First-principles data

formula & space group & system & theory & remark & result \\
\hline
Y substituting for Hf paired with an O vacancy at the 180° domain wall on (010) in polar orthorhombic (Pca2₁) HfO$_{2}$ & - & wall: tetragonal pattern retained and polar layers in register, charge: +1, defect positions: (0, 0, 0) and (0.25, -0.25, 0.25) in nonpolar parent cell, site: O (CN 3), wall area per complex: 53 Å² & LDA on r2SCAN+rVV10 geometries & not checked against measurements; uncorrected for its images' field, which can attract the wall & magnitude of the defect energy difference between the two domains 0.098 eV \\
reaction Ti(CH$_{3}$)Cl$_{3}$* + H* → TiCl$_{3}$* + CH$_{4}$* on Si-terminated C54-TiSi$_{2}$(111) & - & - & RPBE//rev-vdW-DF2 & - & activation energy E$_{a}$ (reference: reactants adsorbed separately) 1.05 eV \\
α-quartz SiO$_{2}$ & P3$_{2}$21 & boron–hydrogen complex (B$_\text{Si}$–H$_\text{i}$), μ$_{tot}$(q = +1) = 1 μB, μ$_{tot}$(q = 0) = 0 μB & HISS & this method missed its lab check & (+/0) level relative to the valence band maximum 0.63 eV; (+/0) level's depth below the conduction band minimum 8.35 eV \\
amorphous InGaZnO$_{4}$ & - & In atom (bonded to 5 O; 1.90 Å from the defect) at an O vacancy (charge +2; the missing O was bonded to 2 In and 1 Zn; nearest metals In at 1.9 Å, In at 2.3 Å, Zn at 2.4 Å, Ga at 3.4 Å and Ga at 3.5 Å) & r2SCAN meta-GGA & such values missed their lab check, which had only other elements; a learned potential made the glass; includes a lasting rearrangement of the glass & indium-115 quadrupolar coupling C_Q -371 MHz; electric-field-gradient (EFG) asymmetry η 0.27 \\
Ni in place of one Ru atom 0.8 Å below the stepped Ru(10-15) surface & - & - & rev-vdW-DF2 & this method missed its lab check on pure metals & formation energy of substitutional Ni with respect to elemental solid Ru and ferromagnetic bulk Ni 0.01 eV; energy of segregation from the corresponding site 3.9 Å deep to this site (negative if favorable) -0.35 eV \\
pristine (101) facet of anatase TiO$_{2}$ & - & etch step *Ti + *OH + HBr(g) → *Ti-Br + H2O(g) (HBr turning OH into H2O; once the site has reacted with 1 HBr), 1.16 nm² surface cell & transition-state theory on RPBE//r2SCAN+rVV10 & not checked against measurements; the barrier may be largely the molecule's release from another site; the products lie above the transition state & log10 of the rate of passage through the TS in s⁻¹ per free site from the gas-phase reactant at 1 Torr and 250 °C -1.3; log10 of the rate of passage through the TS in s⁻¹ per free site from the gas-phase reactant at 1 Torr and 600 °C 0.4; log10 of the elementary-step rate constant in s⁻¹ from the adsorbed state at T = 25 °C 4.6 \\
gaseous TeCl(NHMe) & - & name: chloro(methylamido)tellurium & ωB97M-V//ωB97X-D3(BJ) & - & Te 5p contribution to the hole orbital after ionisation without geometry relaxation 84 %; Cl 3p contribution to the hole orbital after ionisation without geometry relaxation 13 %; r.m.s. radius of the orbital that loses an electron on vertical ionisation 1.7 Å \\
the reaction CH3C(O)CHCHCHCH* + O* → CH2C(O)CHCHCHCH* + OH* on Rh(111) & - & - & harmonic transition-state theory on RPBE//rev-vdW-DF2 & the barrier may be too low, as DFT didn't follow the whole path & log10(k$_{f}$/s⁻¹) at 200 °C, per site at unit coverages 2.9; log10(k$_{f}$/s⁻¹) at 300 °C, per site at unit coverages 4.6; log10(k$_{f}$/s⁻¹) at 400 °C, per site at unit coverages 5.8; log10 of the site-normalized backward rate constant in s⁻¹ at unit coverages, 300 °C 5.8 \\